According to PBEsol ΔSCF on r2SCAN+rVV10 geometries, an N atom (in C4H12N2Sn; bonded to 2 C and Sn) of the adsorbed product of the step O-H* + O-Sn(NMe2)3* → (O)2Sn(NMe2)2* + HNMe2 (earlier: Sn(NMe2)4 binds at O-H and loses NMe2 as HNMe2) on hydroxylated m-HfO$_{2}$(-111) slab with 2.3 singly coordinated and 2.3 bridge-bonded OH groups per nm² of surface (adsorption density 0.76 nm⁻²) (remark: not checked against measurements; the product may have lower forms) has a N 1s core-level shift (CLS) referenced to N with 2 C and one Sn as bonded neighbors in the isolated Sn(NMe2)4 molecule of 0.12 eV.
At the r2SCAN ΔSCF on r2SCAN+rVV10 geometries level, an N atom (in C4H12N2Si; bonded to 2 C and Si; N-C 1.38 to 1.45 Å, N-Si 1.75 Å) of the adsorbed product of the step N-SiH(NMe2)2* + H → N-SiH(NMe2)(NMeCH2)* + H2 (earlier: SiH(NMe2)3 binds at N-H and loses NMe2 as HNMe2) on β-Si3N4(0001) with 6.0 NH2 and 6.0 NH per nm² (coverage 0.67 per nm²) (remark: not checked against measurements; the product may have lower forms) shows a shift in nitrogen 1s binding energy from that of nitrogen bonded to 2 C and Si in tris(dimethylamino)silane vapour of -0.73 eV, a N 1s BE shift (initial-state only, vs. N bound to 2 C and Si in (Me2N)3SiH gas) of 0.25 eV and a ΔBE_FS(N 1s) vs. N bonded to 2 C and Si in gas-phase HSi(NMe2)3 of -0.98 eV.